DFT results

crystal & system & functional & remark & ¹¹⁵In isotropic hyperfine constant [MHz] & b(¹¹⁵In) (A∥ = a + 2b) [MHz] \\
\hline
bixbyite indium sesquioxide & vacancy–W complex (V(In)–W(In)), charge +1, spin 1/2, on the In site with 6 O at a mean 2.18 Å and the In site with 6 O at a mean 2.19 Å, about C1 symmetry, nucleus: In with 6 O at 2.11 to 2.22 Å, 2.16 Å from the atom with the most spin & r2SCAN on HSE06 geometries & this charge is never the stable one; the isotropic part lacks core polarization & -132 & -2.13 \\